First-principles data

intermetallic Nb₈Pd (I4/mmm), neutral H at an interstitial site, Pd-rich limit, 27-atom supercell / r2SCAN / formation energy: -0.3 eV